Simulation summary

Within PBEsol, the monoclinic NiCu (001) surface (C2/m) (8.5 Å thick film) is found to have a DOS near E<sub>F</sub> (about ±0.2 eV) of 1.241 states/eV per atom and a largest atomic spin magnetic moment of 0.331 μ_B.
A (10-10) thin film of SrPtZn (thickness ≈ 12 Å, indices referred to the ordered cell, La substituted for the outermost Sr) was studied in PBEsol (remark: doubtful), where its DOS near E<sub>F</sub> (about ±0.2 eV) equals 0.447 states/eV per atom.
Within PBEsol, V4Fe5Ga (P4/mmm) is found to have a DOS near E<sub>F</sub> (about ±0.2 eV) of 1.081 states/eV per atom, a spin polarization P close to the Fermi level of 59.23 %, a Hill-averaged shear modulus G<sub>H</sub> of 81.21 GPa, a VRH Young's modulus of 218.5 GPa, an elastic stiffness c11 of 330.2 GPa and an elastic stiffness c12 of 186.5 GPa.
Within r2SCAN+rVV10, the monoclinic La<sub>2</sub>NiAu<sub>2</sub> (010) surface (C2/m) (8.0 Å thick film) is found to have a DOS near E<sub>F</sub> (about ±0.2 eV) of 0.649 states/eV per atom.